{"formula": "Sr3Co2O4Cl2", "sg": "I4/mmm", "xc": "r²SCAN+U", "magnetic moment per atom [μB per atom]": 0.00}